First-principles data

* am-InGaZnO$_4$, O atom (bonded to 2 Ga and 2 Zn; 2.86 Å from the defect) at interstitial H (charge -1; as H on metal; nearest metals Ga at 1.6 Å, Ga at 2.6 Å, In at 2.7 Å, Zn at 2.9 Å and Ga at 3.0 Å): HSE06 on r2SCAN geometries (remark: such values missed their lab check; a learned potential made the glass; usually not the lowest form at this charge) quadrupole coupling C_Q of ¹⁷O -4.06 MHz